Calculated properties

Crystal, Symmetry, experiment, Theory, Theoretical density [g cm⁻³], Energy relative to the most stable decomposition products [meV atom⁻¹], Cohesive energy Ec [eV atom⁻¹]
Mn1 O2, "R-3m, No. 166", "Mn1 O2 (phase not stated): cohesive energy 1299.1 kJ/mol (298 K); Mn1 O2 (tetragonal, P42/mnm): density 5.08 g/cm³ (298 K)", r2SCAN+rVV10, 4.64, 89, 5.04